DFT results

| compound | space group | theory | remark | result |
|---|---|---|---|---|
| Pd7Ag6 | R-3m | EAM (force field) | - | shear modulus (VRH average) 31.41 GPa; Hill-averaged Young's modulus 87.61 GPa; c<sub>11</sub> 198.2 GPa; c<sub>12</sub> 118.2 GPa; c<sub>13</sub> 100.8 GPa; c<sub>33</sub> 209.2 GPa |
| Ca5As4P4 | C2/m | PET-OMAD-S (machine-learned potential) | - | shear modulus (VRH average) 35.14 GPa; Hill-averaged Young's modulus 85.22 GPa; isotropic Poisson ratio (VRH) 0.212; polycrystalline P-wave velocity 5.285 km s⁻¹; isotropic aggregate V<sub>S</sub> 3.193 km s⁻¹; Debye temperature from elastic constants 368.9 K |
| BaPbTiSnO<sub>6</sub> | Pmmm | GGA-PBEsol | - | shear modulus (VRH average) 90.81 GPa; Hill-averaged Young's modulus 231.6 GPa; isotropic Poisson ratio (VRH) 0.275; polycrystalline P-wave velocity 6.151 km s⁻¹; isotropic aggregate V<sub>S</sub> 3.427 km s⁻¹; Debye temperature from elastic constants 482.7 K |
| Ba<sub>2</sub>Au<sub>6</sub>Tl<sub>3</sub>In<sub>3</sub> intermetallic | Pm | GGA-PBEsol | doubtful: the differences between the cells may be largely numerical noise or rounding | shear modulus (VRH average) 22.79 GPa; Hill-averaged Young's modulus 61.18 GPa |
| CaRuGa2 | Pnma | MACE-MPA-0 (machine-learned potential) | - | shear modulus (VRH average) 31.75 GPa; Hill-averaged Young's modulus 84.47 GPa; isotropic Poisson ratio (VRH) 0.330; polycrystalline P-wave velocity 4.549 km s⁻¹; isotropic aggregate V<sub>S</sub> 2.292 km s⁻¹; Debye temperature from elastic constants 285.4 K |
| InSe (indium(II) selenide) | C2/m | PET-MAD-S 1.6+D3(BJ) (machine-learned potential) | - | shear modulus (VRH average) 14.44 GPa; Hill-averaged Young's modulus 36.99 GPa; isotropic Poisson ratio (VRH) 0.281 |
| TiNbVSn | F-43m | SevenNet-l3i5 (machine-learned potential) | - | shear modulus (VRH average) 21.03 GPa; Hill-averaged Young's modulus 60.05 GPa; c<sub>11</sub> 145.4 GPa; c<sub>12</sub> 135.5 GPa; c<sub>44</sub> 48.89 GPa; isotropic Poisson ratio (VRH) 0.428 |
| barium palladium sulfide (BaPdS<sub>2</sub>) | Cmcm | r2SCAN meta-GGA | - | shear modulus (VRH average) 18.94 GPa; Hill-averaged Young's modulus 49.93 GPa; isotropic Poisson ratio (VRH) 0.318; polycrystalline P-wave velocity 3.785 km s⁻¹; isotropic aggregate V<sub>S</sub> 1.956 km s⁻¹; Debye temperature from elastic constants 220.6 K |